Calculated properties

When Sr2Ca3Bi2O2 [P-4m2] is calculated with r2SCAN50 (remark: doubtful: it includes the strain energy of another functional's geometry), the Sr5Bi2O2–Ca5Bi2O2 mixing energy (P4/mmm endmembers as reference) is 10.51 meV atom⁻¹.